Simulation summary

[PBEsol] Pt-Ag compound PtAg3 in No. 221, (111)-oriented surface, 4.6 Å thin film: surface energy = 1.2 J/m²